When CsHg(CO3)2 [C2/c] is calculated with HSE, the sizes of the largest moments within atomic spheres (O) is 0.13 μB.
We ran HSE on TlCe2S6 [Immm] and found that its sizes of the largest moments within atomic spheres (Ce) is 0.98 μB.
We ran HSE on Li4Zn2F9 [P-3c1] and found that its sizes of the largest moments within atomic spheres (Zn) is 0.14 μB and its sizes of the largest moments within atomic spheres (F) is 0.11 μB.
When K3Cu2RhCl9 [P-3m1] is calculated with HSE, the sizes of the largest moments within atomic spheres (Cu) is 0.35 μB and the sizes of the largest moments within atomic spheres (Cl) is 0.14 μB.